DFT results

OH-terminated amorphous SiO<sub>2</sub> (4.1 OH nm⁻²), band of the antisymmetric C-H stretch of CH2 bonded to C and N (2 modes per cell) at the reacting site after the step O-H* + SiMe3(NEt2) → O-SiMe2(NEt2)* + CH4, simulation cell of 1.5 nm²
functional: rev-vdW-DF2
remark: one small patch, and a learned potential made the glass; the product may have lower forms
mean length of the stretching bonds: 1.104 Å